Calculated properties

crystal  space group  system  method  remark  result
aqueous silicon nitride etch step in which water breaks the Si-N bond of the model cluster Si(NH2)2F-NHSiH3 with the help of F⁻  -  3 further explicit waters, etchant at 1 mol/L, associative path  ωB97M-V/C-PCM//B3LYP-D4  this method missed its lab check  ΔG of the reactant complex vs. separated reactants (25 °C) 27.2 kJ/mol; ΔG at 25 °C from the separated reactants to the first transition state (Si–O bond formation with hydrogen transfer) 65.4 kJ/mol; G(first intermediate, adduct) − G(separated reactants) at 25 °C 37.6 kJ/mol; Gibbs free energy of TS2 (2 H transfers) relative to the separated reactants at 25 °C 50.2 kJ/mol; Gibbs free energy of the second intermediate (adduct) relative to the separated reactants at 25 °C -12.1 kJ/mol; TS3 Gibbs energy vs. free reactants (2 H transfers, 25 °C) 61.2 kJ/mol
gas-phase reaction Zr(OiPr)4 → Zr(OH)(OiPr)3 + propene  -  -  PBE0-D3(BJ)  -  imaginary frequency of the transition state (absolute value) 1799 cm-1; breaking C-H bond length in the transition state 1.309 Å; breaking O-C bond length in the transition state 2.024 Å; interatomic distance between oxygen and hydrogen in the transition state, for the bond that forms 1.349 Å
CaIn  #221  r2SCAN structure  PBEsol + Boltzmann transport with a constant mean free path  not checked against measurements; the lattice has imaginary phonons at 295 K in one or more functionals  three-axis-averaged transverse orbital Δρ/ρ(0) at Bℓ = 100 T nm (ℓ the mean free path) 1.5 %; three-axis-averaged transverse orbital Δρ/ρ(0) at Bℓ = 1000 T nm (ℓ the mean free path) 27 %; orbital magnetoresistance with field parallel to current (average of three axes, B times mean free path = 100 T nm) 0.19 %; orbital magnetoresistance with field parallel to current (average of three axes, B times mean free path = 1000 T nm) 2.6 %
amorphous multicomponent oxide with In, Ga and Zn cations in a mole ratio of 10:1:1  -  O atom (bonded to 4 In; 3.90 Å from the defect) at interstitial H (charge +1; as a hydroxyl; nearest metals Ga at 2.4 Å, In at 2.6 Å, In at 2.9 Å, In at 3.1 Å and In at 3.3 Å)  LAK on r2SCAN geometries  such values missed their lab check; a learned potential made the glass; includes a lasting rearrangement of the glass  ¹⁷O QCC (C_Q) 1.87 MHz